Computed values

alpha-ZrNI (space group Pmmn); r2SCAN and r2SCAN+rVV10; electronic permittivity: 5.96; ionic permittivity: 9.60; refractive index: 2.44; birefringence: 0.486; reflectance below the gap: 0.175; electronic polarisability: 10.8 Å³ per formula unit
monoclinic Cu2S3SeSiZn (space group Cm, #8); DFT-r2SCAN; strongest infrared line: 464 cm-1; strongest infrared line's intensity: 543 km/mol; total infrared intensity: 2116 km/mol; highest polar longitudinal frequency: 515 cm-1